InSn<sub>3</sub>Bi intermetallic [#11], (100) surface plane, 7.7 Å film
functional: LDA
remark: doubtful
density of states within about 0.2 eV of the Fermi level: 0.499 states/eV per atom

MgYPd<sub>4</sub>Sn<sub>2</sub> intermetallic [#166], (11-20) surface plane, 9.2 Å film
functional: GGA-PBEsol
remark: doubtful
density of states within about 0.2 eV of the Fermi level: 0.501 states/eV per atom